formula & symmetry & system & theory & remark & result \\
\hline
GeAsSe & Pnna & +4.5% uniaxial strain along [100], other dimensions held & r²SCAN+D3(BJ) & - & mean distance to the nearest neighbour 2.408 Å; shortest distance from Se to its first shell of neighbours 2.372 Å; longest distance from Se to its first shell of neighbours 2.392 Å \\
trigonal Ni$_2$In$_3$ & P-3m1 & uniaxial strain ∥ [0001]: -1.2% & HSE06 & - & computed band gap 0.0 eV \\
In2Ga2PSb3 & P3m1 & on the lattice of In2Ga2AsSb3 & LAK & - & computed band gap 0.0 eV \\
AgInTeS & I212121 & - & LDA & doubtful: it includes the strain energy of another functional's geometry & energy of formation -0.3 eV/atom \\
monoclinic AuPF$_6$ & C2/c & - & SevenNet-0 (machine-learned potential) & doubtful: it relaxed to a cell whose proportions differ from the given one's by over 8% & lowest optical phonon at the zone centre (negative if imaginary) 10.81 cm⁻¹ \\
orthorhombic RbAu$_2$PSe$_4$ & I222 & biaxially strained by +1.5% in the (001) plane & r2SCAN & - & computed band gap 1.5 eV \\
hexagonal Fe$_6$BSi$_2$ & P-62m & under biaxial strain of +3% in the (0001) plane, other dimensions fixed & r2SCAN & - & density of states within about 0.2 eV of the Fermi level 0.454 states/eV per atom; spin polarisation near the Fermi level -62.93 %; largest spin moment on one atom 2.554 μB; energy relative to the unstrained cell 27.99 meV/atom; mean in-plane stress, positive in tension 12.73 GPa \\
monoclinic Au$_4$CoSn$_2$S$_7$ & C2 & - & WC & not the ground state; doubtful: the result may owe much to the strain of another method's geometry & mean electron mass 4.64 m_e \\